Computed values

When the ligand transfer F* + CCl4 → Cl* + CFCl3, which hands Cl to a top Zr atom (originally bonded to 6 F) on beta-ZrF$_4$ ($\bar{1}$11) (1.80 nm² cell) is calculated with r²SCAN+rVV10 (remark: not checked against measurements), the adsorption energy before reaction (negative if bound) is -0.59 eV, the reaction energy (from the separated reactants to the separated products) is 0.01 eV, the reaction energy (from the separated reactants to the adsorbed products, before desorption) is -0.47 eV and the desorption energy of the gaseous product is 0.48 eV.

We ran HSE06-D3(BJ)//r²SCAN+rVV10 on the reaction O-H* + ZnEt2 → O-ZnEt* + C2H6 (first ligand exchange) on chlorine-treated α-Al$_2$O$_3$(0001) carrying 5.1 terminal Cl/nm² and 5.1 bridging OH/nm² (1.37 nm² cell) (remark: not checked against measurements) and found that its adsorption energy before reaction (negative if bound) is -0.43 eV, its reaction energy (from the separated reactants to the separated products) is -1.47 eV, its reaction energy (from the separated reactants to the separated products, at the best site found) is -1.82 eV, its reaction energy (from the separated reactants to the adsorbed products, before desorption) is -1.67 eV and its desorption energy of the gaseous product is 0.20 eV.

We ran HSE06-D3(BJ)//r²SCAN+rVV10 on the reaction Si-H* + AlH3(NMe3) → Si-AlH2(NMe3)* + H2 (ligand exchange on a hydrogen-ended surface) on H/Si(100)-(2×1) with one H at each end of every dimer (1.18 nm² cell) (remark: not checked against measurements) and found that its adsorption energy before reaction (negative if bound) is -0.55 eV, its reaction energy (from the separated reactants to the separated products) is -0.71 eV and its reaction energy (from the separated reactants to the adsorbed products, before desorption) is -0.64 eV.

When the reaction O-AlBr2* + H2O → O-AlBr(OH)* + HBr (co-reactant's ligand exchange; following O-H* + AlBr3 → O-AlBr2* + HBr; the grafted Al is bonded to one O and one OH of the surface) on OH-terminated α-cristobalite SiO$_2$(101) with 4.9 OH nm⁻² as single silanols (1.63 nm² cell) is calculated with r²SCAN+rVV10 (remark: not checked against measurements; includes a rearrangement of the surface), the adsorption energy before reaction (negative if bound) is -1.10 eV.

We ran r²SCAN+rVV10 on the reaction N-H* + AlMe3 → N-AlMe2* + CH4 (first ligand exchange) on aminated monoclinic HfO2(001), with 3.8 bridging NH2 and 3.8 bridging OH per nm² (1.06 nm² cell) (remark: not checked against measurements) and found that its adsorption energy before reaction (negative if bound) is -1.64 eV, its reaction energy (from the separated reactants to the separated products) is -2.17 eV, its reaction energy (from the separated reactants to the separated products, at the best site found) is -2.31 eV, its reaction energy (from the separated reactants to the adsorbed products, before desorption) is -2.43 eV and its desorption energy of the gaseous product is 0.26 eV.

We ran RPBE//r²SCAN+rVV10 on the ligand transfer F* + SiFCl3 → Cl* + SiF2Cl2, which hands Cl to a top La atom (originally bonded to 9 F) on LaF3(0001) (1.33 nm² cell) (remark: not checked against measurements; other bonds change too) and found that its adsorption energy before reaction (negative if bound) is 0.53 eV, its reaction energy (from the separated reactants to the separated products) is -0.41 eV, its reaction energy (from the separated reactants to the adsorbed products, before desorption) is -0.05 eV and its desorption energy of the gaseous product is -0.36 eV.

When the reaction SiH2(NEt2)2 → SiH2(NEt2)* + NEt2* (dissociative adsorption) on bare β-Si3N4(0001) (1.50 nm² cell) is calculated with HSE06-D3(BJ)//r²SCAN+rVV10 (remark: not checked against measurements; that state lies past the path's highest saddle), the adsorption energy before reaction (negative if bound) is -4.91 eV.

When the reaction CBr4(g) → CBr3* + Br* (dissociative adsorption; CBr3 goes to the P atom and Br to the In atom) at two bonded surface atoms (bare In and bare P) on clean InP(110) (1.47 nm² cell) is calculated with RPBE//r²SCAN+rVV10 (remark: not checked against measurements), the adsorption energy before reaction (negative if bound) is 0.10 eV and the reaction energy (from the separated reactants to the product) is -1.17 eV.